Computed values

Al (space group Fm-3m), cleavage through a sheet of interstitial O in the (111) plane, 3.63 O per nm² or 1 per 4 primitive cells of the plane, neutral cell, cut between atomic planes 2.30 Å apart by r2SCAN => decohesion stress at 0.25 Å opening without atomic relaxation 9.71 GPa, decohesion stress at 0.36 Å opening without atomic relaxation 10.3 GPa, decohesion stress at 0.45 Å opening without atomic relaxation 10.1 GPa, decohesion stress at 0.65 Å opening without atomic relaxation 8.44 GPa, decohesion stress at 0.9 Å opening without atomic relaxation 6.44 GPa, decohesion stress at 1.4 Å opening without atomic relaxation 3.84 GPa